Calculated properties

## CrZrB (P4/nmm, #129), (001) surface plane, 20.1 Å thin film
LDA results
DOS near EF (about ±0.2 eV): 0.594 states/eV per atom